compound, space group, method, result
tetragonal CrMoSi4, "P4/mmm, No. 123", r²SCAN, magnitude of the Cr quadrupole coupling constant 21.6 MHz; position of the highest-frequency peak in the chromium NQR spectrum 10.8 MHz
monoclinic RhCo3Zr4, "Pm, No. 6", r²SCAN, ⟨V_Bader⟩(Zr) 14.4 Å3; ⟨V_Bader⟩(Co) 18.0 Å3; ⟨V_Bader⟩(Rh) 22.1 Å3
Fe2AlB2, Cmmm, r²SCAN, single-crystal elastic constant C44 145 GPa; single-crystal elastic constant C55 182 GPa; single-crystal elastic constant C66 146 GPa
rhombohedral Pd9Ca2Ba, "R-3m, No. 166", r²SCAN, ε2 at 0.5 eV excluding the intraband (Drude) term 56; ε2 at 0.75 eV excluding the intraband (Drude) term 40; ε2 at 1 eV excluding the intraband (Drude) term 37; ε2 at 1.25 eV excluding the intraband (Drude) term 31; ε2 at 1.5 eV excluding the intraband (Drude) term 23; ε2 at 2 eV excluding the intraband (Drude) term 21
trigonal Al4Ti8CN3, "P-3m1, No. 164", r²SCAN, ωp 3.19 eV; rms electron group velocity at EF 3.36 ×10⁵ m/s; λ × ρ0 18.0 ×10⁻¹⁶ Ω m²; minimum plasma frequency 2.16 eV; ħω_p (max) 3.60 eV; electrical resistivity times electron mean free path (ρ·λ) for transport along the best axis 14.9 ×10⁻¹⁶ Ω m²
MnNi6Rh2, C2/m, r²SCAN, average volume per atom 11.7 Å3/atom
trigonal Ag3Y2Ca, "P-3m1, No. 164", r²SCAN, unscreened Drude ħω_p 4.17 eV; smallest principal Drude plasma energy ħω_p 3.77 eV; lowest bulk plasmon energy 11.20 eV; plasmonic figure of merit −ε′/ε″ at 633 nm 0.66; solar energy absorption of an opaque layer 35 %; luminous transmittance T_lum for a 10 nm thin film 51 %
trigonal MgBiLiF6, "P-31c, No. 163", r²SCAN, magnitude of the Bi quadrupole coupling constant 66.1 MHz; position of the highest-frequency peak in the bismuth NQR spectrum 11.0 MHz; magnesium electric field gradient (Vzz) 0.186 ×10²¹ V/m²; EFG asymmetry parameter η at the Mg site 0.00; magnitude of the Mg quadrupole coupling constant 0.893 MHz; position of the highest-frequency peak in the magnesium NQR spectrum 0.268 MHz